Simulation summary

According to r2SCAN+rVV10, a single Al atom adsorbed on the Au(111) surface at a biaxial tensile strain of 1.5% (remark: the adatom is metastable, as it's lower once it enters or rearranges the surface) has a nearest-neighbour distance to Au at the preferred adsorption site of 2.43 Å, an adatom z coordinate at its ground-state site, with the clean surface's topmost atom at z = 0 of 1.47 Å, an atoms-in-molecules (AIM) charge at the lowest-energy site of 1.49 e and an unsigned Hirshfeld spin moment of the adatom in its ground-state adsorption site of 0.00 Bohr magnetons.